DFT results

Formula & Symmetry & System & Method & Result \\
\hline
CoCuAl2 & Fm-3m & Ni-for-Cu substitution (NiCu), 1 out of 8 & r²SCAN & energy of substitution -0.99 eV \\
HfAuAg & - & film, in (110) orientation,, approximately 8 Å thick & v2-sregTM & N(E) within ~0.2 eV of EF 0.592 states/eV per atom \\